{"compound": "Ti3TaAl2N2", "space_group": "P3m1", "system": "C_N center (next to 3 Ta and 3 Ti), 1 out of 8", "method": "r2SCAN meta-GGA", "remark": "doubtful", "substitution energy [eV]": 1.07}
{"compound": "T′-La2CuO4", "space_group": "I4/mmm", "method": "EV93", "electronic DOS in a window of about ±0.4 eV centered on the Fermi energy [states/eV per atom]": 0.176}
{"compound": "Nb8Rh", "space_group": "I4/mmm", "method": "r2SCAN meta-GGA", "mean atomic volume [Å^3/atom]": 17.5}
{"compound": "Cd2HgZn3S6", "space_group": "P3m1", "system": "As_S center (next to 1 Hg and 3 Zn), 1 out of 18", "method": "HSE06 hybrid DFT", "remark": "doubtful: it includes the strain energy of another functional's geometry", "substitution energy [eV]": 2.43}
{"compound": "Nb6MoCr", "space_group": "I4/mmm", "system": "Cu_Cr center, 1 out of 4", "method": "vdW-DF2", "electronic DOS in a window of about ±0.4 eV centered on the Fermi energy [states/eV per atom]": 1.057}
{"compound": "Cu2Bi2HfO4Se2", "space_group": "I4/mmm", "method": "HSE06 hybrid DFT", "calculated band gap E_g [eV]": 1.26}
{"compound": "ScHfAg4(101) surface", "space_group": "P4/mmm", "system": "13.0 Å slab", "method": "r2SCAN meta-GGA", "surface energy per unit area [J/m²]": 1.77}
{"compound": "Ga3AlP2As2", "space_group": "P-4m2", "system": "Zn substituting for Al, 1 in 4", "method": "PBEsol+D3(BJ)", "remark": "doubtful: it includes the strain energy of another functional's geometry", "substitution energy [eV]": 1.37}
{"compound": "ErAu2In", "space_group": "Fm-3m", "system": "neutral In vacancy, 32-atom cell, from the pure elements", "method": "DFT (PBEsol)", "formation energy [eV]": 1.87}
{"compound": "IrBiTe(001) surface", "space_group": "P213", "system": "13.0 Å slab", "method": "TASK", "calculated band gap E_g [eV]": 0.42}
{"compound": "BaSrAg2Zn2", "space_group": "P-3m1", "system": "neutral Ag vacancy, 24-atom cell, from the pure elements", "method": "r²SCAN+SOC", "formation energy [eV]": 0.80}
{"compound": "FeSi", "space_group": "Pm-3m", "system": "(110) surface, 13.5 Å film", "method": "DFT-LDA", "electronic DOS in a window of about ±0.2 eV centered on the Fermi energy [states/eV per atom]": 0.393}
{"compound": "ordered TiTa0.5Nb0.5N2(100) surface", "space_group": "I4/mmm", "system": "8.6 Å slab", "method": "HSE06 hybrid DFT", "electronic DOS in a window of about ±0.2 eV centered on the Fermi energy [states/eV per atom]": 0.366}
{"compound": "BaCdOPo", "space_group": "P63mc", "system": "(11-20) surface, 4.5 Å film", "method": "HSE06 hybrid DFT", "mean nearest-neighbour (NN) spacing [Å]": 2.336, "film thickness measured between the outermost atomic centers [Å]": 3.318, "minimum nearest-neighbour distance [Å]": 2.072}
{"compound": "cubic perovskite BaNbO3", "space_group": "Pm-3m", "system": "Cd substituting for Nb, 1 in 8", "method": "r2SCAN meta-GGA", "remark": "doubtful", "substitution energy [eV]": 2.79}
{"compound": "HfTaNb", "space_group": "Cm", "method": "OFR2", "calculated band gap E_g [eV]": 0.00}
{"compound": "ordered K0.5Rb2.5AuBr2", "space_group": "C2/m", "method": "HSE06 hybrid DFT", "formation enthalpy [eV/atom]": -1.35}
{"compound": "ThNI", "space_group": "P4/nmm", "system": "2D sheet, 1L", "method": "r²SCAN+D3(BJ)", "mean nearest-neighbour (NN) spacing [Å]": 2.740, "z_max − z_min of the atomic positions [Å]": 6.286, "length of lattice vector a [Å]": 4.103}
{"compound": "V8Sn", "space_group": "I4/mmm", "method": "PET-OMat-S (machine-learned potential)", "K_0 [GPa]": 157}
{"compound": "La2YPt2", "space_group": "P4/mbm", "system": "Y_Pt× center, simulation box of 30 atoms", "method": "vdW-DF-cx", "electronic DOS in a window of about ±0.4 eV centered on the Fermi energy [states/eV per atom]": 1.025}
{"compound": "YPSe4", "space_group": "P-1", "system": "2D sheet, 1L", "method": "rVV10", "calculated minimum vertical band gap [eV]": 1.393}
{"compound": "AlB2-type MgB2", "space_group": "P6/mmm", "system": "Re_Mg center, 1 out of 24", "method": "r2SCAN meta-GGA", "electronic DOS in a window of about ±0.4 eV centered on the Fermi energy [states/eV per atom]": 0.210}
{"compound": "Sr3Mg2Au3Sn", "space_group": "Amm2", "method": "HSE06 hybrid DFT", "remark": "doubtful", "electronic DOS in a window of about ±0.2 eV centered on the Fermi energy [states/eV per atom]": 0.491}
{"compound": "ordered Zr0.5Ti0.5SiO4", "space_group": "Cm", "system": "Nb_Ti center, 1 out of 4", "method": "DFT (PBEsol)", "net spin magnetization integrated over the cell [μB]": 1, "maximum site-projected spin moment [μB]": 0.222}